MgGeN2 [No. 8]; vdW-DF-cx; electron effective mass m* 0.21 m_0